Calculated properties

chalcopyrite BeCN2 [I-42d] / DFT (r2SCAN) / net spin moment: 0.00 μ_B/atom
NaLiB2O4 [P21/c] / DFT (r2SCAN) / net spin moment: 0.00 μ_B/atom
Gd2NiCu [Amm2] / DFT (r2SCAN) / net spin moment: 3.76 μ_B/atom
CuFe<sub>2</sub>O<sub>4</sub> (copper ferrite) [C2/c, monoclinic] / r²SCAN+rVV10 / net spin moment: 0.14 μ_B/atom [experimental value: CuFe2O4 (spinel): saturation moment per atom 0.186 μB]
SbAsF<sub>8</sub> [P2<sub>1</sub>/m, monoclinic] / r²SCAN+rVV10 / net spin moment: 0.00 μ_B/atom
Mn<sub>3</sub>RhPt<sub>4</sub> [I4/mmm, tetragonal] / DFT (r2SCAN) (remark: the magnetic order is undecided) / net spin moment: 0.46 μ_B/atom
BiOHF₂ [No. 1] / r²SCAN+rVV10 / net spin moment: 0.00 μ_B/atom
B-tantalum pentoxide [C2/c, monoclinic] / hybrid DFT (HSE06) / net spin moment: 0.00 μ_B/atom
Ba<sub>2</sub>Be<sub>2</sub>O(BO<sub>3</sub>)<sub>2</sub> [P312, trigonal] / DFT (r2SCAN) / net spin moment: 0.00 μ_B/atom
ordered LuSn<sub>1.5</sub>Ge<sub>0.5</sub> [I4<sub>1</sub>md, tetragonal] / DFT (r2SCAN) / net spin moment: 0.00 μ_B/atom
IrPS [P2<sub>1</sub>3, cubic] / r²SCAN+rVV10 / net spin moment: 0.00 μ_B/atom
SnIF [Pnma] / r²SCAN+rVV10 / net spin moment: 0.00 μ_B/atom
Cs5CoO4 [I-4] / DFT (PBE) / net spin moment: 0.43 μ_B/atom
Pr<sub>2</sub>Fe<sub>2</sub>O<sub>3</sub>Se<sub>2</sub> [I4/mmm, tetragonal] / DFT (r2SCAN) (remark: 4f moments left out) / net spin moment: 0.00 μ_B/atom
Li<sub>8</sub>Au<sub>2</sub>S<sub>5</sub> [I4/m, tetragonal] / DFT (r2SCAN) / net spin moment: 0.00 μ_B/atom
Ga(BH4)Cl2 [P21/m] / PBE+D3 / net spin moment: 0.00 μ_B/atom
MnFe<sub>2</sub>HfO<sub>6</sub> [R3, rhombohedral] / r²SCAN+U / net spin moment: 0.50 μ_B/atom
Tl<sub>2</sub>MgBr<sub>4</sub> [I4/mmm, tetragonal] / r²SCAN+rVV10 / net spin moment: 0.00 μ_B/atom
FeTlO₂ [No. 167] / r²SCAN+rVV10 / net spin moment: 0.00 μ_B/atom
LuB<sub>2</sub>C<sub>2</sub> [Pbam, orthorhombic] / DFT (PBEsol) / net spin moment: 0.00 μ_B/atom
FeF<sub>3</sub> (iron(III) fluoride) [P4<sub>3</sub>32, cubic] / r²SCAN+U / net spin moment: 0.00 μ_B/atom
BSO<sub>4</sub>F [Cc, monoclinic] / DFT (PBE) / net spin moment: 0.00 μ_B/atom
trigonal GST124 / optB86b-vdW / net spin moment: 0.00 μ_B/atom
Sm<sub>2</sub>MnTiO<sub>6</sub> [P2<sub>1</sub>/c, monoclinic] / hybrid DFT (HSE06) (remark: 4f moments left out) / net spin moment: 0.00 μ_B/atom